| compound | space group | system | method | remark | result |
|---|---|---|---|---|---|
| 4H-SiC | No. 186 | As_Si–V_Si complex, one Si(h) and one Si(k) site, total magnetic moment 1 μB in charge state -2 and 0 μB in charge state -3, metastable configuration for charge -2 | DD-r²SCAN | such barriers missed their lab check, and real ones can be far lower | classical electron capture barrier at charge -2 from the configuration coordinate diagram 0.02 eV; non-radiative electron-capture barrier by Marcus theory, starting from charge state -2 0.02 eV |
| Al₂O₃ glass | - | one triplet O2 molecule, lowest-energy site in one cell, centered 2.36 Å from the nearest atom of the pristine glass, shortest contact O–Al 2.37 Å | r²SCAN on r²SCAN+rVV10 geometries | not checked against measurements; a learned potential made the glass; the search can miss sites where the gas takes an electron or reacts | ΔE_sol (free gas → dissolved state, negative if exothermic) 0.74 eV |